DFT results

formula, system, theory, remark, result
aluminum at the coincidence-lattice interface between the (001) faces of Mo and TiN, "on the most strongly compressed Mo site, 0.79 nm²/solute, 8:9 matched surface cells, rotated 45°, TiN strained by -0.7%/-0.7%", DFT-r2SCAN, "not checked against measurements; an idealized interface, with no sites tried inside the TiN", "dopant or impurity segregation energy, bulk Mo substitutional site as zero (negative if trapped) 0.14 eV"
Si-doped Σ13 (510)[001] symmetric tilt grain boundary in bcc Mo, 1 solute atom per 0.76 nm², DFT-PBEsol, the same calculation in r2SCAN missed its lab check, solute segregation energy to the lowest-energy site from a substitutional site in bulk Mo (negative if bound) -0.88 eV
Cu at the Mo(110)/β-Si₃N₄(0001) coincidence interface, "on the most strongly compressed Mo site, 1.05 nm²/solute, 15:2 matched surface cells, rotated 19.5°, Si₃N₄ strained by 3.6%/1.5%", DFT-r2SCAN, "not checked against measurements; an idealized interface, with no sites tried inside the Si3N4", "dopant or impurity segregation energy, bulk Mo substitutional site as zero (negative if trapped) 0.12 eV"
Re at the Mo(110)/α-Al₂O₃(0001) coincidence interface with Al-terminated α-Al₂O₃, "substitutional solute on the Mo sublattice at 1.5 Å from the interfacial plane, 0.77 nm² per solute, 11:4 supercell matching, rotation 7.1°, in-plane strain in Al₂O₃ of 2.4% and -3.9%", DFT-r2SCAN, "not checked against measurements; an idealized interface, with no sites tried inside the Al2O3; the cell's two interfaces act on each other across the thin layer", "dopant or impurity segregation energy, bulk Mo substitutional site as zero (negative if trapped) -0.21 eV"